Simulation summary

[r2SCAN+rVV10] C8H10Cd2N4O10S (space group P-1): heat of formation = -0.8 eV atom⁻¹
[r2SCAN+rVV10] C10H10F2N6O6 (space group P21/c): heat of formation = -0.6 eV atom⁻¹
[r2SCAN meta-GGA] Zn2HfF8 (space group C2/m): heat of formation = -3.2 eV atom⁻¹
[r2SCAN meta-GGA] Cu8ZnIn3 (space group R3m): heat of formation = 0.0 eV atom⁻¹